When SrBa3Ge2O8 in Amm2 (applied [100]–[010] shear of +1.5%) is calculated with PBEsol, the electron band mass is 0.42 m₀.